First-principles data

lone Ge ad-atom on Ag(111) by RPBE (remark: the same calculation in r2SCAN+rVV10 missed its lab check on barriers) => Ea for hopping along the fast-diffusion direction 0.055 eV, activation energy for adatom exchange with a surface atom 0.472 eV
single Co adatom on the Ru(0001) surface whose outermost layer is one-quarter Ir by r2SCAN+rVV10 (remark: not checked against measurements; the added element's arrangement is assumed) => Ea for hopping along the fast-diffusion direction 0.200 eV